When GeCl4 adsorbed on bare Ru(0001) (coverage 0.99 per nm², reacted: split into GeCl (on Ru) and 3 × Cl (on Ru), 3 Ge-Cl bonds opened) is calculated with rev-vdW-DF2 (remark: the same calculation in r2SCAN+rVV10 missed its lab check), the reactive adsorption energy from the gas (negative if exothermic) is -5.79 eV.
We ran ωB97M-V//r2SCAN+rVV10 on InCl$_3$ on the 2×1 reconstructed Si(100) surface terminated by one H per dimer atom (coverage 0.85 per nm², reacted: 1 of its Cl on 1 Si, its In on 1 Si, inserted into a surface bond, and in the surface 1 Si-Si bond opened) (remark: not checked against measurements; counts from the monomer, though the vapour can be largely dimers; other products may be lower) and found that its reactive adsorption energy from the gas (negative if exothermic) is -1.04 eV.
When XeF$_2$ on am-SiO$_2$ with a surface OH concentration of 4.1×10¹⁴ cm⁻² (coverage 0.69 per nm², reacted: split into XeF (on O) and F (on Si), 1 Xe-F bond opened) is calculated with ωB97M-V//r2SCAN+rVV10 (remark: the same calculation in r2SCAN+rVV10 missed its lab check; one small patch, and a learned potential made the glass; the surface is metastable, as it has a lower form; other products may be lower), the reactive adsorption energy from the gas (negative if exothermic) is -1.03 eV.
When CH$_2$ on am-Al$_2$O$_3$ with a surface OH concentration of 7.2×10¹⁴ cm⁻² (coverage 0.90 per nm², reacted: CH3 (with H from the surface, on O)) is calculated with rev-vdW-DF2//r2SCAN+rVV10 (remark: not checked against measurements; one small patch, and a learned potential made the glass; the surface is metastable, as it has a lower form; other products may be lower), the reactive adsorption energy from the gas (negative if exothermic) is -4.11 eV.